First-principles data

| Crystal | Space group | Functional | Remark | Result |
|---|---|---|---|---|
| monoclinic Na$_3$InP$_2$ | No. 14 | r2SCAN | - | formation energy -0.54 eV per atom |
| barium hafnium iridium oxide Ba2HfIrO6 | Fm-3m | r2SCAN | - | states at the Fermi level per eV per atom of its element (Ba 5d) 0.053; states at the Fermi level per eV per atom of its element (Hf 5d) 0.036; states at the Fermi level per eV per atom of its element (Ir 5d) 2.07; states at the Fermi level per eV per atom of its element (O 2p) 0.23 |
| CsDyVBr6 | P312 | HSE06 | 4f moments left out | sizes of the largest moments within atomic spheres (V) 2.60 μB |
| trigonal Cs$_3$NaCa$_2$F$_9$ | No. 164 | r2SCAN | - | Curie temperature 49 K; mean field temperature 67 K; Curie Weiss temperature 67 K; magnon bandwidth 335 meV |
| Y3Sc3IrSi2 | P-62m | r2SCAN | - | reflectance (450 nm) 42 %; reflectance (550 nm) 43 %; reflectance (633 nm) 46 %; reflectance (650 nm) 47 % |
| monoclinic Cs$_2$Y$_2$PaSe$_6$ | No. 12 | r2SCAN+rVV10 shifted to the HSE06 gap | - | refractive index at 589 nm (perpendicular to the ab plane) 2.15; refractive index at 589 nm (along b) 2.42; refractive index at 589 nm (along a) 2.43 |
| triclinic C$_{32}$H$_{28}$Co$_3$N$_6$O$_{10}$ | No. 2 | r2SCAN+rVV10 | - | formation energy -0.32 eV per atom |
| tetragonal CaCuGa$_2$Al | No. 119 | r2SCAN | - | states at the Fermi level per eV per atom of its element (Ca 3d) 0.31; states at the Fermi level per eV per atom of its element (Cu 3d) 0.14; states at the Fermi level per eV per atom of its element (Ga 4s) 0.024; states at the Fermi level per eV per atom of its element (Ga 4p) 0.47; states at the Fermi level per eV per atom of its element (Al 3p) 0.24 |